Formula  Space group  Functional  Calculated band gap Eg [eV]
tetragonal V3F14  I4/m  r2SCAN+rVV10  1.4
K6Au2PbO2  Fd-3m  r2SCAN+rVV10  0.0